tetragonal VPt12Pd3 [P4/mmm, No. 123], gold on the platinum site (site 3 of 5), dopant: Au, 2.08% / DFT (PBEsol) / mean density of states in a window of roughly ±0.4 eV centred on EF: 1.332 states/eV per atom
monoclinic Pb5STe4 [C2/m, No. 12] / r²SCAN+rVV10+SOC (remark: doubtful: it includes the strain energy of another functional's geometry) / ΔHf: -0.4 eV/atom